Simulation summary

Ca4As2S in I-42d, #122
functional: r²SCAN+rVV10
density: 3.35 g/cm3
formation energy with respect to competing phases: 11 meV/atom
atomization energy per atom: 4.27 eV atom⁻¹

spinel zinc indate
functional: G0W0@r²SCAN, before the exciton
calculated G0W0 band gap without excitonic effects: 3.27 eV

Cs16Hg8I7Br24Cl in Cm, #8
functional: HSEsol
net spin moment: 0.0 Bohr magnetons per atom

InGaSnO5 in P2/m, #10
functional: r2SCAN meta-GGA
density: 6.20 g/cm3
formation energy with respect to competing phases: 15 meV/atom
atomization energy per atom: 4.76 eV atom⁻¹

Pd8AgAu2 in C2/m
functional: r2SCAN meta-GGA
G: 46 GPa
modulus of elasticity: 126 GPa

Sc2GeS in R-3m, #166
functional: r²SCAN+rVV10
bulk modulus: 88 GPa

Ti5Al2C3 in R-3m, interstitial Cl
functional: r2SCAN meta-GGA
binding energy of an extra chlorine atom to the host lattice: -0.94 eV
relaxation volume Ω_rel of an interstitial chlorine atom: 13.9 Å^3
change in total magnetic moment of the cell on adding one Cl atom: 0.00 Bohr magnetons

AgSn2As3 in Imm2, no spin
functional: r²SCAN+rVV10
calculated band gap Eg: 0.0 eV

Ta2Cr3Si in P63/mmc, (20-23) surface, no spin
functional: r²SCAN+rVV10
surface energy σ: 3.9 J m-2

Ca3PbSe4 in Pmmm, #47, gap: HSE06, wavelength: 589, thickness: 500
functional: r2SCAN meta-GGA
calculated Kane energy at the minimum direct band gap: 8.72 eV

scheelite-type sodium rhenate(VII)
functional: r²SCAN+rVV10
volume per atom: 13 Å³/atom

ferrocolumbite (ferrous niobate)
functional: HSE06 hybrid DFT
remark: the magnetic order is undecided
max. atomic moment: 3.49 Bohr magnetons
saturation magnetic polarisation Js: 0.45 T
energy of the lowest non-ferromagnetic order relative to the ferromagnetic state: 0.0 meV per magnetic atom
lab value: ordered moment 3.87 μB (for Fe, 4.2 K)

Ge3Te4 in R-3m, #166
functional: r²SCAN+D4
G: 6 GPa
modulus of elasticity: 17 GPa

Tl9SbTe6 in I4, #79
functional: r²SCAN+rVV10
formation energy: -0.3 eV atom⁻¹

RhCd2 in P4/mmm, #123
functional: r²SCAN+rVV10, for its lowest face
surface energy: 1.32 J m-2
WF: 4.31 eV

Co3Os4(10-17) surface in R-3m, #166
functional: r2SCAN meta-GGA
E_vac − EF: 5.0 eV

Lu17Al6MoO36 in P1, #1
functional: Slack's formula on r²SCAN's elastic constants
Slack-model lattice thermal conductivity κL at 300 K: 2.5 W m-1 K-1

Co15Ga16 in Fm-3m, #225
functional: r2SCAN meta-GGA
max. atomic moment: 0.98 Bohr magnetons
saturation magnetic polarisation Js: 0.02 T
unsigned degree of spin polarisation at EF: 22 %

cubic titanium trialuminide
functional: r2SCAN meta-GGA
density: 3.46 g/cm3
formation energy with respect to competing phases: 33 meV/atom
atomization energy per atom: 4.28 eV atom⁻¹
N(EF): 0.55 per eV per atom
lab value: TiAl3 (I4/mmm): density 3.36 g/cm³

Ca2Rh3Ge5(010) surface in Ibam, #72
functional: r2SCAN meta-GGA
E_vac − EF: 4.0 eV

Ti4SnO10 in Cmmm, #65
functional: r2SCAN meta-GGA
volume per atom: 11 Å³/atom

ZrSnO4 in P2/c, #13
functional: a fit to the RPA's screening (on r²SCAN's bands)
inverse range of the dielectric screening: 1.44 Å⁻¹

LiAlSiO4 in I-4, #82
functional: r2SCAN meta-GGA
density: 2.60 g/cm3
atomization energy per atom: 6.02 eV atom⁻¹
lab value: LiAlSiO4 (low eucryptite, trigonal): density 2.67 g/cm³ (293 K)

chalcopyrite zinc germanium diphosphide
functional: HSE06 with spin-orbit coupling where it matters, averaged at 300 K, over all directions
avg. mh* at the HSE06 level: 0.42 mₑ
lab value: hole mass 0.5 m_e (260 to 430 K, transport)